Simulation summary

AuGa3 (space group P63/mmc) was studied in PBE+D3(BJ), where its V/N equals 18.0 Å³/atom.